Simulation summary

r2SCAN predicts that σ-Ta2Al (P42/mnm) has an average volume per atom of 17 Å^3/atom.